Calculations on Mg4SnSiO8 [C2/m] with DFT (PBEsol) (remark: doubtful: it includes the strain energy of another functional's geometry) yield a formation energy of -2.51 eV per atom.
Experiment gives PtO2 (phase not stated) a formation enthalpy of -134 kJ/mol (298 K). Calculations on PtO2 [Fm-3m] with DFT (LDA) (remark: doubtful: it includes the strain energy of another functional's geometry) yield a formation energy of -0.41 eV per atom.
With vdW-DF-cx, we obtain for MgGe2Sn3O6 [P4mm] (remark: doubtful: it includes the strain energy of another functional's geometry) a formation energy of -1.54 eV per atom.
With DFT (PBE), we obtain for LuYN2 [P4/mmm] a formation energy of -1.96 eV per atom.
Calculations on NiRu2VSi4 [Pm] with DFT (PBEsol) yield a formation energy of -0.53 eV per atom.
Calculations on ScB7N8 [Cmm2] with PBE+D3(BJ) yield a formation energy of -0.94 eV per atom.
With r2SCAN+D3(BJ)-ATM, we obtain for AuAg2Br3 [P-3m1] (remark: doubtful: it includes the strain energy of another functional's geometry) a formation energy of -0.35 eV per atom.
Calculations on Sr2SbH [P4/mmm] with DFT (PBEsol) yield a formation energy of -0.82 eV per atom.
Calculations on Co3Ta3GeSi2 [P-6] with DFT (LDA) yield a formation energy of -0.61 eV per atom.
Calculations on MoNa2Se4 [P-62m] with MACE-MPA-0 (machine-learned potential) (remark: doubtful: it relaxed to a cell whose proportions differ from the given one's by over 8%) yield a formation energy of -0.57 eV per atom.
With rev-vdW-DF2, we obtain for Au2PdPt [P2/m] (remark: doubtful: it includes the strain energy of another functional's geometry) a formation energy of -0.02 eV per atom.
Calculations on CoRhFe2 [Cmmm] with DFT (LDA) (remark: doubtful: it includes the strain energy of another functional's geometry) yield a formation energy of 0.11 eV per atom.